At the PBE level, a two-dimensional crystal of Sb2SeTe2 (+0.5% biaxial strain in its plane) (remark: doubtful) shows an ionization energy of 5.03 eV.
At the rSCAN level, a sheet of MoO2Br2 shows an ionization energy of 7.35 eV.
At the r²SCAN+D4 level, a two-dimensional crystal of AlIn4GaTe6 (remark: doubtful) shows an ionization energy of 5.58 eV.
At the PBE+rVV10L level, a sheet of Ge4Te3S (+2.4% biaxial strain in its plane) shows an ionization energy of 4.60 eV.
At the PBEsol level, a two-dimensional crystal of BiSbI6 (+1.6% biaxial strain in its plane) shows an ionization energy of 6.28 eV.
According to HSE06@PBE, a two-dimensional crystal of MoSe2 (+1% biaxial strain in its plane) has an ionization energy of 5.48 eV.
At the PW91 level, a two-dimensional crystal of SnO shows an ionization energy of 5.19 eV.
According to HSE06@PBE, a sheet of BiSbGa2Te6 (remark: doubtful) has an ionization energy of 5.24 eV.
At the PBE level, a two-dimensional crystal of InS (on the lattice of InSe) shows an ionization energy of 6.26 eV.
At the PBE+D3 level, a two-dimensional crystal of ordered In0.5Ga0.5S (remark: doubtful) shows an ionization energy of 6.23 eV.
At the r2SCAN level, a sheet of WMo3O12 (+2% uniaxial strain in its plane, at right angles to a shortest lattice vector, other dimensions held) (remark: doubtful) shows an ionization energy of 8.31 eV.
According to LAK, a two-dimensional crystal of GeBiSbTe4 (remark: doubtful) has an ionization energy of 5.08 eV.